| compound | space group | system | functional | remark | result |
|---|---|---|---|---|---|
| Ti2Ni2Sn(100) surface | No. 136 | film 13.5 angstroms in thickness | DFT-r2SCAN | - | average nearest-neighbor distance 2.492 angstrom; separation of the film's two opposite outermost atomic planes 12.26 angstrom; minimum interatomic distance 2.351 angstrom |
| TlInF3(010) surface | No. 12 | film 8.7 angstroms in thickness | HISS | - | CBM depth below vacuum 2.72 eV |
| BaCaTe2 | P4/mmm | - | B3PW91 | - | theoretical band gap 2.72 eV |
| Fe2Ir3RhPt3 | Cm | - | DFT (LDA) | not the ground state | theoretical band gap 0.00 eV |
| Pb6STe5 | No. 2 | neutral V_Pb (next to 2 S and 4 Te), relative to the pure elements, supercell of 24 atoms | SCAN+rVV10 | doubtful: it includes the strain energy of another functional's geometry | defect formation energy 1.98 eV |
| MgPtSn | No. 189 | Al_Pt (next to 3 Mg and 6 Sn), 1 out of 9 | DFT-r2SCAN | doubtful | ΔE_sub 2.37 eV |
| PoO2 | Fm-3m | - | DFT-HSE06 | - | theoretical band gap 2.58 eV |
| ordered In0.25Ga0.75S | No. 8 | - | HSE06+D3(BJ) | - | theoretical band gap 2.25 eV |
| ordered CaRh2In0.5Ga1.5 | No. 115 | - | DFT-r2SCAN | - | a 4.338 angstrom; unit-cell parameter c 10.01 angstrom |
| Y2PdGe2(100) surface | No. 127 | film 10.1 angstroms in thickness | r²SCAN+SOC | - | electron work function 3.21 eV |
| ordered Ga0.5Al1.5NP(11-20) surface | No. 156 | film 7.0 angstroms in thickness | GAM | - | CBM depth below vacuum 3.66 eV |
| CaRhAsF | No. 129 | - | PET-MAD-S 1.6 (machine-learned potential) | - | V/N 16.5 Å^3/atom |
| WRh8 | I4/mmm | - | DFT-r2SCAN | - | V/N 13.9 Å^3/atom |
| Ru7IrSi8 | No. 69 | neutral V_Ru (site 2 of 3), relative to the pure elements, supercell of 32 atoms | PET-OMat-S (machine-learned potential) | - | defect formation energy 1.96 eV |
| CuGe3As4(110) surface | No. 31 | film 10.4 angstroms in thickness | r²SCAN+D3(BJ)-ATM | doubtful: it includes the strain energy of another functional's geometry | specific surface energy 0.57 J/m² |
| RbLiHgF6(11-20) surface | No. 149 | film 10.8 angstroms in thickness | DFT-PBEsol | doubtful: the reference from which the result counts may be unsound | specific surface energy 0.12 J/m² |
| Ti2CuAl(001) surface | No. 11 | film 22.5 angstroms in thickness | WC | - | electron work function 4.21 eV |
| LiNi2Si | Fm-3m | (110) surface, 3.9 Å film | PBEsol+DMFT | - | max. long-lived d moment (PM state) 0.035 μB; largest unscreened (instantaneous) d-shell local moment 0.948 μB; quasi-particle mass in units of the bare band mass 1.232 |
| Rb2K2BeAs2(11-20) surface | No. 166 | film 11.4 angstroms in thickness | DFT-PBEsol | - | theoretical minimum direct band gap 0.557 eV |
| BaIrNiAs2 | I-4m2 | neutral Ba vacancy, 25-atom cell, from the pure elements | DFT-PBEsol | - | defect formation energy 2.57 eV |
| Zr2Ru12Si7 | P-6 | neutral Si vacancy (3-fold site), 42-atom cell | DFT-r2SCAN | - | mean density of states in a window of roughly ±0.4 eV centred on EF 0.747 states/eV per atom |
| 2H-NbSe2 | - | Hf_Nb, 1 out of 8 | DFT-r2SCAN | doubtful: the cells may differ in a second way, such as a distortion that only some of them made, so their differences needn't come from the stated change | mean density of states in a window of roughly ±0.4 eV centred on EF 0.594 states/eV per atom |
| ordered Mg0.25Cd0.25Zn0.5O | No. 111 | Bi_Mg, 1 out of 4 | DFT-r2SCAN | - | a 4.761 angstrom; unit-cell parameter c 4.702 angstrom; ⟨d⟩ from the doped site to its 4 NNs 2.246 angstrom; relative change in volume per atom 3.984 % |
| Mg5NiRh5P | C2/m | middle pair | DFT-HSE06 | - | mean density of states in a window of roughly ±0.4 eV centred on EF 0.219 states/eV per atom |